- zinc-blende GeSi (F-43m), interstitial Mg, ordered model, charge +2, no free-carrier scattering, 1e20 defects/cm³: HSE06 (partly with r2SCAN force constants) + T-matrix and Boltzmann transport (remark: the same calculation in r2SCAN missed its lab check on dopants that give free carriers; the real, disordered material conducts heat much less well) lattice thermal conductivity at 200 K 130 W/(m K), lattice thermal conductivity at 400 K 69.0 W/(m K), lattice thermal conductivity at 600 K 48.3 W/(m K)